{"compound": "Mg2MnTi3O8", "space_group": "R-3m", "method": "r²SCAN", "cell volume per atom [A^3/atom]": 11.0}